r²SCAN with a full core hole predicts that an O atom (neighbours Ga at 1.84 Å (which has 4 O), Ga at 1.88 Å (5 O), Ga at 1.93 Å (5 O)) in amorphous multicomponent oxide with In, Ga and Zn cations in a mole ratio of 1:4:1 (undefected host, quenched structure no. 8, broadening width 1 eV, energies corrected to reproduce the experimental peak in ZnO) (remark: not checked against measurements; a learned potential made the glass) has a peak cross-section of the O K-edge absorption (1st of 2 peaks) of 1.20 Mb and a peak cross-section of the O K-edge absorption (2nd of 2 peaks) of 0.80 Mb.

DD-PBE0 on HSE06 geometries gives substitutional copper (Cu_Ge) in diamond-cubic Ge (at the measured lattice, charge -2, spin 1/2, about Cs symmetry, nucleus: Ge with 4 Ge at 2.44 to 2.46 Å, 6.0 Å from the atom with the most spin) (remark: probably depends on the cell's size; sensitive to the k-mesh) a net spin on the atom (in its Voronoi cell) of 0.016 electrons.